DFT results

one extra H2O molecule (intact or dissociated into two OH groups) in amorphous In-Ga-Zn-O (In:Ga:Zn = 4:2:3), at a site beside a void where it rests at charge 0 as two hydroxyls, with O bonded to Zn at 2.02 Å, In at 2.18 Å, In at 2.43 Å, and O bonded to Zn at 2.01 Å, Zn at 2.07 Å, In at 2.42 Å; HISS (remark: a learned potential made the glass; not checked against measurements, and a related check on crystals missed; one site in one model); E_2OH − E_molecule: -0.31 eV
aqueous cleavage of the Si-C bond of Si(OH)3-CH2NH2 (a cluster model of a low-k film, as made or after a plasma) by water, 3 further explicit waters, in pure water, associative path; LC-ωPBE-D3(BJ)/SMD//B3LYP-D4 (remark: this method missed its lab check); Gibbs free energy barrier at 25 °C (largest rise from the reactants or any preceding minimum): 110.7 kJ/mol; log10(k_Eyring/s⁻¹) per bond at 25 °C in pure water: -6.6
methyl-functionalized amorphous SiO2 (model of SiOCH) with 2.8 Si-CH3/nm² and 1.4 OH/nm², 3-hexyne adsorbed, 1.45 nm² cell; transition-state theory on rev-vdW-DF2//r2SCAN+rVV10 (remark: not checked against measurements; one patch of a glass that a learned potential made; the slab may have a lower form); Arrhenius desorption activation energy of the intact molecule at 250 °C: 0.61 eV; log10[k_des,mol (s⁻¹)] at 150 °C: 9.3; log10[k_des,mol (s⁻¹)] at 250 °C: 10.7; log10[k_des,mol (s⁻¹)] at 350 °C: 11.6; log10[k_des,mol (s⁻¹)] at 450 °C: 12.3
Si–Si oxidation reaction between the HO2⁻ anion and the SiH(SiH3)2–SiH3 molecular cluster model of silicon in water, 3 further explicit waters, etchant at 1 mol/L, multistep oxidation; ωB97M-V/SMD//B3LYP-D4 (remark: this method missed its lab check); E_el(reactant complex) − E_el(separated reactants): -34.1 kJ/mol; E_el(TS1, Si-O formation) − E_el(separated reactants): -26.6 kJ/mol; electronic energy of the intermediate relative to the separated reactants (with the bond whole): -42.7 kJ/mol; electronic energy of the second transition state relative to the separated reactants (Si-O forms, Si-Si breaks, O-O breaks and H transfer): -12.6 kJ/mol; ΔE_elec of the product complex vs. separated reactants: -538.5 kJ/mol